Calculated properties

[RPBE + Boltzmann transport] TiSi2-type titanium digermanide, axes labelled so that c > b > a (remark: the same calculation in r2SCAN missed its lab check): phonon-limited resistivity at 673 K (along a) = 36.3 μΩ cm, phonon-limited resistivity at 673 K (along b) = 43.0 μΩ cm, phonon-limited resistivity at 673 K (along c) = 38.0 μΩ cm, phonon-limited resistivity at 673 K (averaged over directions) = 38.9 μΩ cm
[PBEsol ΔSCF on r2SCAN+rVV10 geometries] clean Si(100)-p(2×2) with buckled dimers, Sn atom (in Cl2Sn; bonded to 2 Cl, and to Si of the surface) of reacted SnCl4 (split into Cl2Sn (on Si) and 2 × Cl (on Si)), adsorbate coverage of 0.85 per nm² (remark: not checked against measurements; other products may be lower; less sure, as electrons probably drifted into a level that the hole pulls down): core-level Sn 3d5/2 binding-energy shift (relative to Sn bonded to 4 Cl in gaseous SnCl4) = -3.19 eV
[harmonic transition-state theory on rev-vdW-DF2] N(CH3)2(ads) → CH3NCH2(ads) + H(ads) on Al-terminated Al3Ti(110) (remark: this method missed its lab check on barriers): log10 of the forward rate constant in s⁻¹ (200 °C) = 1.3, log10 of the forward rate constant in s⁻¹ (300 °C) = 3.4, log10 of the forward rate constant in s⁻¹ (400 °C) = 4.8, log10 of the backward rate constant in s⁻¹ (300 °C, per site at unit coverages) = 10.0
[r2SCAN-D4//ωB97X-D3(BJ)] gas-phase dissociative ionization e⁻ + As(tBu) → As⁺ + tBu + 2 e⁻ (remark: not checked against measurements; an atom's spin-orbit lowering may be too small): thermochemical threshold energy at 0 K = 11.91 eV
[r2SCAN on r2SCAN+rVV10 geometries] Ru(0001) with a quarter monolayer of atomic oxygen adsorbed at hcp hollows in a (2×2) arrangement, C atom (bonded to 3 H and Si; one of 3 alike) of intact adsorbed trimethyl(pyrrolidino)silane, adsorbate coverage of 0.99 per nm²: Bader charge of C (ground state) = -0.70 e, range of the initial-state C 1s shifts over the like atoms (highest less lowest) = 0.11 eV
[ωB97M-V without VV10//ωB97X-D3(BJ)] gaseous InMe3(CO), name: carbonyltrimethylindium: dipole moment = 1.14 D
[DFT-r2SCAN] elemental tantalum in Im-3m, no. 229, In_Ta at the unstable stacking fault along the 1/2[1-11] slip path on (110): Bader charge of In (on the site nearest the fault plane) = -0.64 e, distance from In to its nearest atom (on the site nearest the fault plane) = 2.906 Å, Bader charge of In (far from the fault) = -0.65 e, distance from In to its nearest atom (far from the fault) = 2.946 Å, relaxation volume (far from the fault) = 3.0 Å³
[ωB97M-V//r2SCAN+rVV10] adsorption structure of BF3 on bare, non-hydroxylated m-ZrO2(-111), undissociated, 0.75 molecules/nm² (remark: not checked against measurements): adsorption energy (negative if bound) = -2.54 eV
[HSE06 on r2SCAN geometries] single added Ru atom in borophosphosilicate glass of composition B:P:Si = 3:2:14, q = +3 e, Fermi level in mid-gap, arithmetic mean over the global-minimum sites of the cells (remark: not checked against measurements; the glass is a bond-switching model): solution energy (against a free Ru atom) = 2.60 eV
[r2SCAN+rVV10//rev-vdW-DF2] cyclic C(CH2)CHCHCHCH adsorbed on the Ir(111) surface (remark: the same calculation in rev-vdW-DF2 missed its lab check): adsorption energy (negative if bound) = -4.30 eV, formation energy (against CH4(g) and H2(g)) = 4.54 eV
[r2SCAN-D4//ωB97X-D3(BJ)] the gas-phase ion-pair formation e⁻ + Se(OEt) → Se⁻ + OEt⁺ (rearranged) + e⁻ (remark: not checked against measurements): thermochemical threshold energy at 0 K = 6.72 eV
[B2GP-PLYP-D3(BJ)//ωB97X-D3(BJ)] the gas-phase dissociative electron attachment e⁻ + H3PO3 → HOPHO2⁻ + H, parent molecule: phosphonic acid (remark: not checked against measurements): thermochemical threshold energy at 0 K = 0.60 eV